DFT results

*CH2CHCHC → *CHCHCHC + *H on the Al/Ru-terminated RuAl(110) facet
functional: rev-vdW-DF2
remark: this method missed its lab check
reaction barrier measured from the adsorbed reactant: 0.33 eV

surface reaction CH3OH(ads) → CH3(ads) + OH(ads) on CH2CHCHCH2-covered Ru(0001) (2.0 CH2CHCHCH2 per nm²), periodic surface cell of 1.02 square nanometres
functional: rev-vdW-DF2
remark: a structure isn't fully relaxed; a lower path, on which other bonds change too, may exist
TS C···O distance (bond cleavage): 2.61 Å
ν_imag of the transition state (magnitude, slab frozen): 150 cm⁻¹
net charge on the adsorbate at the saddle point (Bader partitioning): -0.52 e
ZPE(TS) − ZPE(reactant state): -0.21 eV

bare Mo(110), band of the C-O stretch of O bonded to C and two Mo (the lower in wavenumber of 2 such; one mode per cell) at the reacting site after the step W(CO)6 → W(CO)5* + CO*, 1.1 nm² cell
functional: rev-vdW-DF2
remark: the product may have lower forms
mean bond length ⟨r⟩ of the stretching bonds: 1.362 Å

the transition state for diffusion of F into the Si-terminated ZrSi2(021) surface, axes c < a < b, the most weakly bound atom of an adsorbed layer of 9.8 F atoms/nm² (6 per cell), with the others left on the surface, between its most stable site up to 2.58 Å deep and that 2.58 to 5.16 Å deep
functional: rev-vdW-DF2
remark: the saddle leads to a state with another adatom moved
lower of the two F vibrational frequencies perpendicular to the path (host atoms fixed): 213 cm⁻¹
vibrational wavenumber of F in the frozen host (upper of two modes normal to the path): 407 cm⁻¹